O vacancy with 2 added H atoms near the amorphous Al₂O₃/amorphous InGaZn₄O₇ interface (d_int = 0.7 Å (in a-Al₂O₃, from interface #1)) was studied in HISS (remark: one site in one model; includes a wider rearrangement of the stack; a lower structure may be missing; not checked against measurements), where its E_bind(2 H) referenced to free atoms, positive for binding, q = +2 for both initial and final states equals 5.00 eV and its E_b relative to 2 free H atoms (positive if bound), E_F at the CBM of a-InGaZn₄O₇ equals 5.00 eV.
O vacancy with 2 added H atoms near the amorphous HfO₂/amorphous In₂O₃ interface (d_int = 2.0 Å (in a-HfO₂, from interface #1)) was studied in HISS (remark: one site in one model; a lower structure may be missing; not checked against measurements), where its E_bind(2 H) referenced to free atoms, positive for binding, q = +2 for both initial and final states equals 5.37 eV.
Within r²SCAN, O vacancy with 2 added H atoms near the amorphous SiO₂/amorphous InGaZnO₄ interface (d_int = 3.3 Å (in a-InGaZnO₄, from interface #1)) (remark: one site in one model; includes a wider rearrangement of the stack; a lower structure may be missing; the passivant doesn't stay bonded at the defect; an unsure charge correction; not checked against measurements) is found to have an energy required to remove 2 H as free atoms, with E_F at the VBM of amorphous InGaZnO₄ of 8.64 eV, a binding energy of 2 H relative to free atoms (positive = bound), with the Fermi level at midgap of amorphous InGaZnO₄ of 7.13 eV and an E_b relative to 2 free H atoms (positive if bound), E_F at the CBM of a-InGaZnO₄ of 5.62 eV.
an O vacancy with added 2 H near the interface of amorphous Al2O3 on bixbyite In2O3(001) (4.7 Å into the bixbyite In2O3 from interface 1) was studied in HISS (remark: one site in one model; the passivant doesn't stay bonded at the defect; not checked against measurements), where its binding energy (positive if bound) relative to 2 free H atoms (Fermi level at the VBM of bixbyite In2O3) equals 10.31 eV and its binding energy (positive if bound) relative to 2 free H atoms (Fermi level at mid-gap of bixbyite In2O3) equals 6.76 eV.
O vacancy with 2 added H atoms near the amorphous Al₂O₃/amorphous InGa₃Zn₂O₈ interface (d_int = 0.3 Å (in a-InGa₃Zn₂O₈, from interface #1)) was studied in HSE06 (remark: one site in one model; not checked against measurements), where its E_bind(2 H) referenced to free atoms, positive for binding, q = +1 for both initial and final states equals 2.99 eV and its E_bind(2 H) referenced to free atoms, positive for binding, q = 0 for both initial and final states equals 3.73 eV.
an O vacancy with added 2 H near the interface of amorphous HfO2 on amorphous In3GaZn2O8 (6.4 Å into the amorphous In3GaZn2O8 from interface 1) was studied in HSE06 (remark: one site in one model; a lower structure may be missing; not checked against measurements), where its E_bind(2 H) referenced to free atoms, positive for binding, q = +2 for both initial and final states equals 4.49 eV.
an O vacancy with added 2 H near the interface of amorphous HfO2 on monolayer WSe2 (d_int = 2.0 Å (in a-HfO₂, from interface #1)) was studied in HISS (remark: one site in one model; the defect moves or rebonds away from this site; includes a wider rearrangement of the stack; a lower structure may be missing; the passivant doesn't stay bonded at the defect; a nearby site is lower; a lower state of another sort isn't counted; an unsure charge correction; not checked against measurements), where its binding energy (positive if bound) relative to 2 free H atoms (Fermi level at the VBM of monolayer WSe2) equals 6.43 eV.
Within HSE06, O vacancy with 2 added H atoms near the amorphous HfO₂/amorphous InGaZn₄O₇ interface (d_int = 1.8 Å (in a-HfO₂, from interface #1)) (remark: one site in one model; the defect moves or rebonds away from this site; a lower structure may be missing; not checked against measurements) is found to have an E_bind(2 H) referenced to free atoms, positive for binding, q = +2 for both initial and final states of 3.87 eV.
Within r²SCAN, O vacancy with 2 added H atoms near the amorphous HfO₂/amorphous InGa₃Zn₂O₈ interface (d_int = 6.3 Å (in a-InGa₃Zn₂O₈, from interface #1)) (remark: one site in one model; a nearby site is lower; a lower state of another sort isn't counted; a lower structure may be missing; the passivant doesn't stay bonded at the defect; not checked against measurements) is found to have an E_bind(2 H) referenced to free atoms, positive for binding, q = +2 for both initial and final states of 6.52 eV.
Within HISS, In vacancy with 2 added H atoms near the amorphous Al₂O₃/amorphous In₃GaZn₂O₈ interface (d_int = 2.3 Å (in a-In₃GaZn₂O₈, from interface #1)) (remark: one site in one model; includes a wider rearrangement of the stack; not checked against measurements) is found to have an E_bind(2 H) referenced to free atoms, positive for binding, q = +2 for both initial and final states of 9.72 eV, an E_bind(2 H) referenced to free atoms, positive for binding, q = -1 for both initial and final states of 9.09 eV, an energy required to remove 2 H as free atoms, with E_F at the VBM of amorphous In₃GaZn₂O₈ of 9.72 eV and an E_b relative to 2 free H atoms (positive if bound), E_F at the CBM of a-In₃GaZn₂O₈ of 7.97 eV.
O vacancy with 2 added H atoms near the amorphous HfO₂/amorphous SiO₂ interface (d_int = 0.3 Å (in a-HfO₂, from interface #1)) was studied in HISS (remark: one site in one model; a lower structure may be missing; the passivant doesn't stay bonded at the defect; a nearby site is lower; a lower state of another sort isn't counted; an unsure charge correction; not checked against measurements), where its energy required to remove 2 H as free atoms, with E_F at the VBM of amorphous HfO₂ equals 10.26 eV.
Within r²SCAN, an O vacancy with added 2 H near the interface of HfO2 on Si(001) (0.3 Å into the amorphous HfO2 from interface 1, the upper (001) face of Si against HfO2) (remark: one site in one model; the defect moves or rebonds away from this site; a nearby site is lower; the passivant doesn't stay bonded at the defect; its depth differs with its charge; not checked against measurements) is found to have a binding energy (positive if bound) relative to 2 free H atoms (Fermi level at the VBM of Si) of 5.95 eV.
O vacancy with 2 added H atoms near the amorphous Al₂O₃/amorphous SiO₂ interface (d_int = 0.6 Å (in a-Al₂O₃, from interface #1)) was studied in HISS (remark: one site in one model; a lower structure may be missing; includes a wider rearrangement of the stack; not checked against measurements), where its E_bind(2 H) referenced to free atoms, positive for binding, q = +2 for both initial and final states equals 5.94 eV and its binding energy of 2 H relative to free atoms (positive = bound), with the Fermi level at midgap of amorphous Al₂O₃ equals 5.94 eV.
O vacancy with 2 added H atoms near the amorphous Al₂O₃/amorphous InGaZnO₄ interface (d_int = 6.6 Å (in a-InGaZnO₄, from interface #2)) was studied in HISS (remark: one site in one model; a lower structure may be missing; the passivant doesn't stay bonded at the defect; a nearby site is lower; a lower state of another sort isn't counted; an unsure charge correction; not checked against measurements), where its energy required to remove 2 H as free atoms, with E_F at the VBM of amorphous InGaZnO₄ equals 11.88 eV and its binding energy of 2 H relative to free atoms (positive = bound), with the Fermi level at midgap of amorphous InGaZnO₄ equals 8.33 eV.
Within HSE06, an O vacancy with added 2 H near the interface of nitrided SiO2 on the polar faces of 4H-SiC (0.9 Å into the amorphous SiO2 from interface 1, the Si face, (0001), of 4H-SiC against nitrided SiO2) (remark: one site in one model; not checked against measurements) is found to have an E_bind(2 H) referenced to free atoms, positive for binding, q = +2 for both initial and final states of 6.42 eV, an E_bind(2 H) referenced to free atoms, positive for binding, q = +1 for both initial and final states of 5.29 eV, an E_bind(2 H) referenced to free atoms, positive for binding, q = 0 for both initial and final states of 5.66 eV, a binding energy (positive if bound) relative to 2 free H atoms (Fermi level at the VBM of 4H-SiC) of 6.42 eV, a binding energy (positive if bound) relative to 2 free H atoms (Fermi level at mid-gap of 4H-SiC) of 5.66 eV and a binding energy (positive if bound) relative to 2 free H atoms (Fermi level at the CBM of 4H-SiC) of 5.66 eV.
Within HSE06, O vacancy with 2 added H atoms near the amorphous HfO₂/amorphous InGaZnO₄ interface (d_int = 5.7 Å (in a-HfO₂, from interface #1)) (remark: one site in one model; a lower structure may be missing; the passivant doesn't stay bonded at the defect; includes a wider rearrangement of the stack; not checked against measurements) is found to have an energy required to remove 2 H as free atoms, with E_F at the VBM of amorphous InGaZnO₄ of 11.34 eV, a binding energy of 2 H relative to free atoms (positive = bound), with the Fermi level at midgap of amorphous InGaZnO₄ of 8.71 eV and an E_b relative to 2 free H atoms (positive if bound), E_F at the CBM of a-InGaZnO₄ of 6.09 eV.
Within HISS, a regular Si-Si bond with added 2 H near the interface of SiO2 on Si(001) (model 2) (1.9 angstroms inside the silicon from interface 1) (remark: one site in one model; not checked against measurements) is found to have an E_bind(2 H) referenced to free atoms, positive for binding, q = +2 for both initial and final states of 4.88 eV and an E_bind(2 H) referenced to free atoms, positive for binding, q = +1 for both initial and final states of 4.40 eV.